Calculated properties

NiAs-type MoN, +1% isotropic strain within the (0001) plane by DFT (PBEsol) → lattice strain Δd/d_0 of the (0001) planes -0.578 %
indium aluminum gallium oxide (InAl2GaO6) in R3, #146, +2% isotropic strain within the (0001) plane by DFT (PBE) → lattice strain Δd/d_0 of the (0001) planes -1.220 %
Cd3SSeTe in P3m1, #156, +1.5% isotropic strain within the (0001) plane by DFT (r2SCAN) → lattice strain Δd/d_0 of the (0001) planes -1.259 %
tin platinum sulfide (SnPtS4) in P-3m1, #164, +2.25% isotropic strain within the (0001) plane by PBE+D3(BJ) → lattice strain Δd/d_0 of the (0001) planes -3.567 %